Q: What does v2-sregTM give for a thin (001)-oriented layer of MnAsSe (about 8 Å thick (on the ordered crystal's own axes), with Bi for the outermost As) (remark: doubtful)?
A: The ionization potential is 4.4 eV.